{"compound": "a Si dangling bond (backed by three Si) near the interface of HfO2/SiO2 on Si(001)", "system": "0.4 Å into the Si from interface 1, the upper (001) face of Si against SiO2, total charge 0, reaction: Si-H → bare Si + H in a nearby bond", "method": "DFT (r2SCAN)", "remark": "one path at one site in one model; the products have a lower arrangement; only H's modes are counted; the same calculation in HSE06 missed its lab check", "ZPE(TS) − ZPE(initial state), H isotope [eV]": -0.057, "ZPE(TS) − ZPE(initial state), D isotope [eV]": -0.040, "zero-point contribution to the barrier of the back reaction with hydrogen [eV]": -0.069, "ZPE correction to the reverse activation energy (D) [eV]": -0.048, "zero-point energy correction to the reaction energy, with hydrogen [eV]": 0.012, "ΔE_ZPE (reaction, D) [eV]": 0.008}
{"compound": "adsorbed SiCl₃OC(CH₃)(CHC(CH₃)(O)) on PtSi(011) (Si termination, lattice parameters b < a < c)", "method": "optB88-vdW//rev-vdW-DF2", "remark": "the same calculation in rev-vdW-DF2 missed its lab check on binding energies; a lower, chelated state may have been missed", "adsorption free energy in the harmonic approximation at 200 °C and 10 Pa [eV]": -1.19, "adsorption free energy in the harmonic approximation at 300 °C and 10 Pa [eV]": -0.88, "adsorption free energy in the harmonic approximation at 400 °C and 10 Pa [eV]": -0.58}
{"compound": "rutile (001) TiO₂/SiO₂ SL", "system": "2 + 1 cation planes per period, relaxed to zero stress, P21/c, axes of the ideal rutile cell chosen so that a ≤ b", "method": "DFT (LDA)", "remark": "not checked against measurements", "unit cell parameter a [angstrom]": 4.418, "unit-cell edge length b [angstrom]": 4.419, "unit cell parameter c [angstrom]": 2.850, "cell volume divided by the number of formula units [Å^3]": 27.82, "maximum deviation of the cell angles from 90° [degrees]": 0.1}
{"compound": "gas-phase reaction Ti(SiMe3)(OMe)3 → Ti(OMe)3 + SiMe3", "method": "PBE0-D3(BJ)", "reactant Ti-Si distance to the leaving group [angstrom]": 2.571, "total WMBO to the leaving ligand": 0.83, "relaxed force constant of the dissociating bond [N/m]": 112, "net Bader charge on the leaving group in the reactant [e]": -0.22, "electronic bond dissociation energy without fragment relaxation [kJ/mol]": 211}
{"compound": "amorphous oxide with a metal composition of In:Ga:Zn = 1:3:2", "system": "Zn atom (bonded to 5 O; 2.73 Å from the defect) at an O vacancy holding one H (charge -1; as H on metal; the missing O was bonded to 1 In and 3 Ga; nearest metals Ga at 1.8 Å, Ga at 2.2 Å, In at 2.2 Å, Ga at 2.4 Å and Ga at 3.0 Å)", "method": "DFT (r2SCAN)", "remark": "such values missed their lab check; a learned potential made the glass; metals trap two of the electrons, and in HSE06 such forms are almost never as stable as charge +1; includes a lasting rearrangement of the glass", "⁶⁷Zn quadrupole coupling C_Q (eQV_zz/h) [MHz]": -20.3, "asymmetry parameter of the nuclear quadrupole interaction": 0.66}
{"compound": "amorphous oxide with a metal composition of In:Ga:Zn = 10:1:1", "system": "In atom (bonded to 6 O; 2.70 Å from the defect) at interstitial H (charge -1; as a hydroxyl; nearest metals In at 2.4 Å, In at 2.5 Å, In at 2.6 Å, In at 2.7 Å and In at 2.9 Å)", "method": "HSE06 on r2SCAN geometries", "remark": "such values missed their lab check, which had only other elements; a learned potential made the glass; the structure isn't a minimum in HSE06; it may ionize in a larger cell; metals trap two of the electrons, and in HSE06 such forms are almost never as stable as charge +1; includes a lasting rearrangement of the glass", "quadrupole coupling constant C_Q of ¹¹⁵In [MHz]": 167}
{"compound": "gas-phase dissociative ionization e⁻ + MoCpH(CO) → MoCpH + CO⁺ + 2 e⁻", "method": "PBE0-D3(BJ)//ωB97X-D3(BJ)", "remark": "not checked against measurements; a ground state's spin is unsure", "thermodynamic threshold energy at 0 K [eV]": 15.92}
{"compound": "wurtzite-type AlN(0001) layer contacted on both sides by grounded VN(110) electrodes", "system": "8 cation monolayers, single-domain state, abrupt contacts to rs-VN strained onto the film", "method": "PBEsol on r2SCAN+rVV10 geometries", "remark": "not checked against measurements; the electrode is strained by up to 7.3%; an electrode reconstructed", "Ez in the film (+z along the out-of-plane polarization) [MV/cm]": -2.5}